Computed values

formula; space group; system; method; substitution energy E_sub [eV]
HfPt2SSe5; P3m1; Te on the Se site (Te_Se) (site 5 of 5), on 1 of 20 sublattice sites; PET-MAD-S 1.6+D3(BJ) (machine-learned potential); 0.8